First-principles data

Ba3SrNiO5 [P4/nmm] / r2SCAN+U / minimum optical vibrational frequency 28 cm-1
Li3Mn3Sn2 [Cmmm], (111) surface / DFT (r2SCAN) / work function φ 3.73 eV
Nb$_{2}$PdTe$_{6}$ [C2/m, no. 12] / DFT (r2SCAN) / formation energy -0.45 eV/atom
TlAlO$_{2}$ [R32, no. 155] / r2SCAN+rVV10 / modulus of rigidity (G) 43 GPa / Young's modulus 110 GPa
AgCuSc$_{2}$Te$_{4}$ [P3m1, no. 156], temperature: 900, bands: hse06, carriers: electrons, doping: 19 / derived from AMSET without the carriers' screening of phonons (r2SCAN's bands fitted to HSE06's, with spin-orbit coupling), and from the phonons' Boltzmann equation (r2SCAN) / peak n-type ZT at 900 K with the lattice thermal conductivity scaled from 300 K 2.47
Zr8Re [C2/m], (11-1) surface / DFT (r2SCAN) / work function φ 3.15 eV
TaNbNi$_{6}$ [P4/mmm, no. 123] / revTPSS / net spin moment 0.00 μB/atom
beta-Ga$_{2}$O$_{3}$ [C2/m, no. 12] / PBEsol, quasi-harmonic to first order / average linear thermal expansion coefficient at 300 K (PBEsol) 5.5 ppm/K / PBEsol mean coefficient of linear thermal expansion (CLTE) between 300 and 1000 K 7.0 ppm/K / thermodynamic Gruneisen parameter γ$_{th}$ from PBEsol at T = 300 K 0.92 / PBEsol thermal pressure coefficient at 300 K 2.69 MPa/K; vs expt.: linear thermal expansion coefficient 7 10⁻⁶/K
TiCd$_{2}$Sb [P4/nmm, no. 129] / DFT (r2SCAN) / energy width of the hyperbolic regime 0.00 eV / chroma C* 6 / CIELAB lightness 76 / a* (CIE 1976 L*a*b*) 2 / color coordinate b* -5 / minimum plasma energy over polarizations 1.60 eV
TeSe$_{2}$ [R$\bar{3}$m, no. 166], temperature: 300 / Boltzmann equation in PET-MAD, on a structure that the potential relaxed and DFT didn't / average phonon thermal conductivity at 300 K from Boltzmann transport with an ML potential 2.34 W m-1 K-1 / lattice thermal conductivity (LTC) along the highest-LTC direction, MLFF-based BTE, 300 K 3.29 W m-1 K-1 / lowest directional lattice thermal conductivity at 300 K from the Boltzmann transport equation with a machine-learning interatomic potential 0.43 W m-1 K-1 / ratio of κ$_{L}$ along the most conductive direction to that along the least conductive at 300 K (Boltzmann transport, ML interatomic potential) 7.67 / directionally averaged lattice thermal conductivity κ$_{L}$ of the isotopically pure crystal at 300 K from the phonon BTE with an ML potential 2.35 W m-1 K-1 / MLIP-BTE average phonon linewidth normalized by frequency at 300 K 7.84 %
LiPt3O6 [Cmmm] / DFT (r2SCAN) (remark: the magnetic order is undecided) / net spin moment 0.06 μB/atom
MgZn$_{3}$S$_{4}$ [P$\bar{4}$3m, no. 215], temperature: 300, mass of: Mg, mass: 9.0 / Boltzmann equation in r2SCAN, with Mg's mass set to 9 / orientation-averaged phonon thermal conductivity at 300 K from the Boltzmann transport equation using r²SCAN and a modified mass for one element 17.06 W m-1 K-1 / lattice thermal conductivity along the most conductive direction at 300 K (BTE, r2SCAN, atomic mass of one element changed) 17.06 W m-1 K-1 / lowest directional κ$_{L}$ at 300 K (r2SCAN, phonon BTE, mass of one element altered) 17.06 W m-1 K-1 / r2SCAN-BTE phonon thermal conductivity anisotropy factor (highest/lowest direction) at 300 K after changing the atomic mass of one element 1.00 / isotopically pure average lattice thermal conductivity at 300 K (r2SCAN, BTE, one element's mass changed) 17.88 W m-1 K-1 / mean relative phonon linewidth at 300 K (BTE, r2SCAN, one element's mass changed) 1.16 %
Ti4ZnB4 [Immm] / linear response in r2SCAN / λ$_{ep}$ 0.22
Ba3Sn2O5S2 [I4/mmm] / G0W0 from r2SCAN / onset energy of fast electron-initiated impact ionization (G0W0) 11.0 eV / theoretical G₀W₀ bandgap E$_{g}$ entering the impact ionisation rates 2.11 eV / G0W0 onset of fast hole-initiated impact ionisation 5.6 eV / G_0W_0 lifetime τ$_{e}$ at E − E$_{CBM}$ = 15 eV 1.63 fs
LuSc$_{2}$Pt$_{3}$ [Cmmm, no. 65] / DFT (r2SCAN) / volume 18.4 Å³/atom
TaNiIr(112) [Pnma, no. 62], ISPIN = 1 / DFT (r2SCAN) / surface energy per unit area 2.77 J/m²
Sr$_{4}$Dy$_{2}$NiGa$_{2}$O$_{11}$ [C2/m, no. 12] / DFT (r2SCAN) / volume 13.1 Å³/atom
γ-BiB$_{3}$O$_{6}$ / hybrid DFT (HSE06) / theoretical minimum direct energy gap 4.95 eV
Ga$_{3}$GeTe$_{2}$ [R3m, no. 160], spin-orbit: if heavy / Eliashberg theory (on r2SCAN's linear response, with PBEsol's spin-orbit correction) / clean-limit coherence length (r2SCAN, with any SOC correction) 566 nm / λ × mean-squared phonon energy from r2SCAN (SOC correction included, if any) 140 meV²
Hf2B2N [P-6m2] / DFT (r2SCAN) / bulk modulus 262 GPa
CaGa$_{2}$As$_{2}$ [R$\bar{3}$m, no. 166] / r2SCAN+rVV10 / volume 22.6 Å³/atom
K$_{2}$ZnTiSe$_{4}$ [I$\bar{4}$2m, no. 121] / DFT (PBEsol) / bulk modulus 27 GPa
Cu$_{2}$Se [Pca2$_{1}$, no. 29] / r2SCAN+rVV10 / bulk modulus 50 GPa
Li$_{2}$Ca$_{6}$Sc$_{4}$O$_{11}$ [P$\bar{3}$m1, no. 164] / DFT (r2SCAN) / reflectance difference between polarizations at 555 nm 7 points
ScSiS$_{3}$ [R$\bar{3}$, no. 148] / hybrid DFT (HSE06) / theoretical E$_{g}$ 2.05 eV
Cs$_{2}$HgZn$_{2}$SnTe$_{6}$ [C2/c, no. 15] / hybrid DFT (HSE06) / theoretical E$_{g}$ 1.11 eV
Cs$_{2}$(NO$_{3}$)(N$_{3}$) [P2$_{1}$, no. 4] / r2SCAN+rVV10 / formation energy -0.74 eV/atom
V$_{2}$W$_{3}$Si$_{3}$C [P6$_{3}$/mcm, no. 193] / DFT (r2SCAN) / largest atom-resolved magnetic moment 0.95 Bohr magnetons / saturation magnetization 0.00 T / abs((N_↑ − N_↓)/(N_↑ + N_↓)) at E$_{F}$ 0.00 % / energy of the lowest non-ferromagnetic order relative to the ferromagnetic state -24 meV per magnetic atom
Sc$_{2}$SnO$_{4}$ [Pnma, no. 62] / HSE06, on the structure from r2SCAN / optical dielectric constant ε$_{∞}$ calculated with HSE06 5.32
Na$_{2}$InBi [Fm$\bar{3}$m, no. 225] / r2SCAN+rVV10 / net spin moment 0.00 μB/atom
Tc3GaAl2Si3 [Pmmn] / HSEsol / volume 13.1 Å³/atom
LiBiCl$_{4}$ [I4$_{1}$/a, no. 88] / r2SCAN+rVV10 / net spin moment 0.00 μB/atom